Simulation summary

B2NAs (space group Imm2); rVV10; electronic DOS in a window of about ±0.4 eV centered on the Fermi energy 0.124 states/eV per atom
GeBiSbS4 (space group I-4m2); RPBE; E_form -0.14 eV/atom
W2TiSnS8 (space group P-6m2); rev-vdW-DF2; computed bandgap energy 0.00 eV
BiSbTe3, nanosheet, +1% biaxial strain in its plane; HSE06@PBE (remark: doubtful); CBM depth below vacuum 4.28 eV